{"formula": "zinc bismuth tin oxide ZnBi2SnO6", "sg": "R3, No. 146", "case": "Ti substituting for Bi (site 2 of 2), on 1 of 8 sublattice sites", "xc": "optB88-vdW", "cell spin magnetic moment [Bohr magnetons]": 1, "largest local magnetic moment (spin contribution) [Bohr magnetons]": 0.755}
{"formula": "In5PAs4", "sg": "Cm, No. 8", "case": "neutral In vacancy (site 1 of 5), periodic cell with 30 atoms", "xc": "LDA", "calculated E_LUMO − E_HOMO [eV]": 0.000}
{"formula": "tungsten molybdenum oxide WMoO6", "sg": "P21, No. 4", "xc": "GGA-PBE", "formation enthalpy [eV/atom]": -2.06}
{"formula": "SnZrS2Se2", "case": "freestanding sheet", "xc": "GGA-PBE", "unit-cell edge length a [Å]": 3.749, "unit-cell parameter b [Å]": 6.654, "thickness between the outermost atoms [Å]": 3.235}